Simulation summary

Ca2MgN2 (C2/m), +0.5% equibiaxial strain in (001) / r²SCANh / calculated smallest direct gap: 1.245 eV
Ta5Rh2 (I4/mmm) / HSE06 hybrid DFT / lowest optical phonon at the zone centre (negative if imaginary): 64.15 cm⁻¹
K2AcLaTe4 (P2/m) / r²SCAN+D3(BJ) / energy of formation: -1.77 eV per atom
Rb2CrH5 (P4/mmm) / HISS (remark: not the ground state) / net moment: 0.38 μB per atom
Co2Zn2Si (P-3m1) / DFT (PBEsol) / volume: 12.6 Å³ per atom
Mg3ZnO4 (Pm-3m), at 10 GPa / HSE06 hybrid DFT / calculated smallest direct gap: 5.790 eV
HgZn7S4Se4 (P3m1) / r2SCAN meta-GGA / energy of formation: -0.81 eV per atom
Sc2RhNi (P4/mmm) / DFT (PBEsol) / calculated band gap: 0.00 eV
ordered Sr0.5Ca0.5Y2Ag2Au (Imm2) / HSE06 hybrid DFT / volume: 25.0 Å³ per atom
Au3Sn6BiSb2 (C2/m), +0.75% [001] uniaxial strain / HISS / density of states within about 0.4 eV of the Fermi level: 0.376 states/eV per atom / energy relative to the unstrained cell: 0.261 meV/atom / uniaxial stress, positive in tension: 0.320 GPa
ordered Hf2.5Zr0.5GaN (Amm2) / DFT (PBEsol) / bulk modulus: 167 GPa
TiFeB2 (Amm2) / MS-B86bl / energy of formation: -0.62 eV per atom